Computed values

Ti2SiGe (space group Pmma), +3% biaxial strain in the (100) plane by PBEsol => longest center-to-vertex distance in the Ge coordination polyhedron 2.598 angstrom, strain component in the direction normal to (100) -2.895 %
Hg2SSe (space group P3m1), -2.4% biaxial strain parallel to (0001) by LDA => computed E_gap 0.00 eV
MoSSe (space group P-3m1) by r²SCAN+rVV10 => volume per atom 19.5 Å^3/atom
Zr2CSi (space group Pmmn), at 1.5 GPa by r2SCAN => computed E_gap 0.00 eV
AgBr (space group F-43m), +1.5% biaxial strain in the (001) plane by PBE => electron band mass 0.21 mₑ [expt.: unstrained AgBr (rocksalt, Fm-3m): electron mass = 0.288 m_e (polaron mass, cyclotron resonance)]
TaW3S8 (space group Pmm2), -1% biaxial strain parallel to (010) by LDA => DOS near EF (about ±0.4 eV) 0.254 states/eV per atom
MgZn7O8 (space group P3m1) by r2SCAN => formation energy from the elements -1.79 eV/atom
Pb4Al2TaNbO12 (space group I4/mmm) by PBE => formation energy from the elements -2.14 eV/atom
Mo4S7Se (space group Cm), +0.5% uniaxial strain along [010] by PET-MAD-S 1.6+D3(BJ) (machine-learned potential) => volume per atom 18.3 Å^3/atom
GeTiO3 (space group Amm2) by rSCAN => computed E_gap 2.17 eV
LiInOTe (space group Pmm2), -0.75% biaxial strain parallel to (001) by PBEsol => DOS near EF (about ±0.2 eV) 0.267 states/eV per atom, mean Fermi velocity ⟨vF⟩ 4.646 10⁵ m/s, energy difference ΔE with respect to the unstrained lattice 0.374 meV atom⁻¹, mean in-plane normal stress in the tension-positive convention -0.269 GPa
Ag2CuSn (space group Pm) by PBEsol => volume per atom 16.8 Å^3/atom